Simulation summary

When HfVO4 (P2/c) is calculated with r2SCAN+U, the volume is 10.3 Å³ per atom.